Simulation summary

Crystal  Case  Theory  Remark  Result
CH₃C(O)₂CHC(CH)O adsorbed on the Mo(110) surface  -  rev-vdW-DF2  this method missed its lab check  formation energy (against CH4(g), H2O(g) and H2(g)) 2.36 eV
BH₂ adsorbed on the Ru(101̄1) surface  -  r2SCAN+rVV10//rev-vdW-DF2  the same calculation in rev-vdW-DF2 missed its lab check  formation energy (against BH3(g) and H2(g)) -2.98 eV
SiH3 adsorbed on Ni-terminated δ-Ni2Si(100) (axes b < a < c) precovered with 1.9 (EtCp) per nm²  slab cell with a surface area of 1.57 nm²  RPBE//rev-vdW-DF2  the same calculation in rev-vdW-DF2 missed its lab check on clean surfaces  formation energy (against SiH4(g) and H2(g)) -0.19 eV
AlH(CH3) adsorbed on Al-terminated γ-TiAl(110)  -  r2SCAN+rVV10//rev-vdW-DF2  the same calculation in rev-vdW-DF2 missed its lab check; the slab's lower magnetic state isn't used  formation energy (against Al(s) and CH4(g)) -0.37 eV
interstitial O near the interface of amorphous Al2O3 on amorphous InGa3Zn2O8  1.6 Å into the amorphous InGa3Zn2O8 from interface 2, bonded to 1 O at charge +2, bonded to 2 Ga + 1 Zn at charge -2, Fermi level at the VBM of amorphous InGa3Zn2O8, against O2 molecules  HISS  one site in one model; includes a wider rearrangement of the stack; not checked against measurements  formation energy (charge -1) 3.53 eV; formation energy (charge -2) 5.22 eV
Al(CH₂CHCH₂)(CH₃) adsorbed on the Al/Rh-terminated RhAl(110) surface  -  optB88-vdW//rev-vdW-DF2  the same calculation in rev-vdW-DF2 missed its lab check  formation energy (against Al(s), CH4(g) and H2(g)) 1.65 eV
PH₂ on Al-terminated θ-CuAl₂(001)  -  RPBE//rev-vdW-DF2  the same calculation in rev-vdW-DF2 missed its lab check  formation energy (against PH3(g) and H2(g)) -0.56 eV
Co(CH3C(CH2)CH3)Cl adsorbed on Al/Co-terminated CoAl(110)  -  r2SCAN+rVV10//rev-vdW-DF2  the same calculation in rev-vdW-DF2 missed its lab check; the energy of spin polarization is rev-vdW-DF2's; the slab's lower magnetic state isn't used  formation energy (against Co(s), CH4(g), HCl(g) and H2(g)) 2.07 eV
nitrogen substituting for oxygen in amorphous indium gallium zinc oxide (In:Ga:Zn = 1:4:1)  O site whose first shell was Zn (1.96, 1.98 Å), Ga (2.02 Å) and In (2.17 Å), electron chemical potential at the CBM, atomic chemical potentials set by ½N₂ and ½O₂  hybrid DFT (HSE06)  a learned potential made the glass; not checked against measurements, and a related check on crystals missed; one site in one model  formation energy (charge -1) 3.54 eV
interstitial H in amorphous InGaZnO₄ (cooling rate of 3 × 10¹² K/s)  mean over sites, EF = Ec, versus ½H₂  HSE06 (relaxed in HSE06)  a learned potential made the glass; not checked against measurements  formation energy (charge +1) -0.65 eV; formation energy (charge -1, counting only the hydride at -1) 1.15 eV
interstitial molecular O₂ in amorphous indium zinc oxide (In:Zn = 1:3)  site adjoining a void, optimized at q = 0 to O₂ of spin multiplicity 3, one O with no M–O bond, the other with a 2.47 Å bond to Zn, εF at the CBM, chemical potential set by O₂ gas  hybrid DFT (HSE06)  a learned potential made the glass; not checked against measurements, and a related check on crystals missed; without dispersion; one site in one model  formation energy (charge 0) 1.26 eV; formation energy (charge -1) 0.76 eV
substitutional hydrogen on an oxygen site, H_O, in amorphous indium gallium zinc oxide (In:Ga:Zn = 1:2:1)  averaged over sites, EF = CBM, ½O₂ and ½H₂ references  HISS  a learned potential made the glass; not checked against measurements  formation energy (charge +1) 3.85 eV